Computed values

DFT (r2SCAN) predicts that tetragonal Co<sub>4</sub>PdTi<sub>5</sub> [P4/mmm] has a magnetization M of 0.00 Bohr magnetons per atom.
r²SCAN+rVV10 gives monoclinic C<sub>12</sub>H<sub>10</sub>MnN<sub>4</sub>O<sub>10</sub> [C2/c] a magnetization M of 0.00 Bohr magnetons per atom.